{"compound": "the reaction Mo(CO)4* → Mo(CO)3* + CO* on Mo(111)", "method": "r2SCAN+rVV10//rev-vdW-DF2", "remark": "this method puts whole depositions too far uphill", "reaction energy (each species adsorbed separately) [eV]": -0.11}
{"compound": "bare Ru(0001)", "system": "reaction HfCpCl3 → Hf(C5H5)Cl2* + Cl* (HfCpCl3 = trichloro(cyclopentadienyl)hafnium) at a full inhibitor layer of acetylacetone (enol) (bound by Hacac → C5H7O2* + ½ H2; 2.5 per nm²), less one molecule per cell,, 1.57 nm² cell", "method": "optB88-vdW//r2SCAN+rVV10", "remark": "not checked against measurements; the inhibitors move aside, over an unknown barrier", "reaction energy (from the separated reactants to the adsorbed products) [eV]": -1.75}